{"formula": "Ge₂MnNiY", "sg": "I4̄m2", "xc": "r2SCAN", "net magnetic moment μ [Bohr magnetons per atom]": 0.78}